DFT results

Within vdW-DF2, AgCLu2Ru (space group P4/mmm) is found to have an electronic DOS in a window of about ±0.2 eV centered on the Fermi energy of 0.488 states/eV per atom, a G_VRH of 50.68 GPa, a Hill-averaged Young's modulus of 131.0 GPa, a C11 of 184.7 GPa, a C12 of 34.93 GPa and a C13 of 55.79 GPa.
Ge2ScY (space group Amm2) was studied in hybrid DFT (HSE06), where its electronic DOS in a window of about ±0.2 eV centered on the Fermi energy equals 0.402 states/eV per atom and its mean carrier speed at the Fermi energy equals 5.762 10⁵ m/s.
Within SCAN+rVV10, HfS2Se4W2 (space group P3m1) is found to have an electronic DOS in a window of about ±0.2 eV centered on the Fermi energy of 0.293 states/eV per atom.
Within DFT (LDA), Pd5In (space group P4/mmm) (on the lattice of Au5In) is found to have an electronic DOS in a window of about ±0.2 eV centered on the Fermi energy of 1.180 states/eV per atom.
Au (gold) (space group R-3m) was studied in DFT (LDA), where its electronic DOS in a window of about ±0.2 eV centered on the Fermi energy equals 0.290 states/eV per atom and its mean carrier speed at the Fermi energy equals 13.01 10⁵ m/s.
GaRhSr2 (space group R3m) was studied in vdW-DF-cx, where its electronic DOS in a window of about ±0.2 eV centered on the Fermi energy equals 0.679 states/eV per atom.
Within HSE12, SiTiZn (space group Cmcm) is found to have an electronic DOS in a window of about ±0.2 eV centered on the Fermi energy of 0.400 states/eV per atom.
Within DFT (r2SCAN), AlAuTa (space group P6_3/mmc) is found to have an electronic DOS in a window of about ±0.2 eV centered on the Fermi energy of 0.577 states/eV per atom.
InIr2Y2 (space group Immm) was studied in DFT (r2SCAN), where its electronic DOS in a window of about ±0.2 eV centered on the Fermi energy equals 0.644 states/eV per atom.
FeOSc3 (space group Pm-3m) was studied in BEEF-vdW, where its electronic DOS in a window of about ±0.2 eV centered on the Fermi energy equals 1.045 states/eV per atom, its degree of spin polarisation around EF equals 22.96 % and its largest atomic spin magnetic moment equals 2.418 Bohr magnetons.
Within DFT (r2SCAN), Si2Sn (space group Imma) is found to have an electronic DOS in a window of about ±0.2 eV centered on the Fermi energy of 0.076 states/eV per atom.
Within vdW-DF3-opt2, ZrAu5P (space group P4/mmm) is found to have an electronic DOS in a window of about ±0.2 eV centered on the Fermi energy of 0.577 states/eV per atom.
Within DFT (r2SCAN), Co2NiSn4 (space group R-3m) (at the lattice parameters of Co2AgSn4) is found to have an electronic DOS in a window of about ±0.2 eV centered on the Fermi energy of 0.673 states/eV per atom.
Within HSE06+D3(BJ), Pt3Se4Te2 (space group P3m1) (-0.8% uniaxial strain along [11-20]) is found to have an electronic DOS in a window of about ±0.2 eV centered on the Fermi energy of 0.230 states/eV per atom, a strain-induced change in total energy of 0.599 meV/atom and a uniaxial tensile stress (negative in compression) of -1.186 GPa.
Al2FeIr2PdTi2 (space group P-4m2) ((001) in-plane biaxial strain of +2%, no out-of-plane cell relaxation) was studied in MN15-L (remark: doubtful), where its electronic DOS in a window of about ±0.2 eV centered on the Fermi energy equals 0.579 states/eV per atom, its degree of spin polarisation around EF equals -11.77 % and its largest atomic spin magnetic moment equals 2.591 Bohr magnetons.
CuGeZr (space group P-62m) was studied in DFT (LDA), where its electronic DOS in a window of about ±0.2 eV centered on the Fermi energy equals 0.593 states/eV per atom.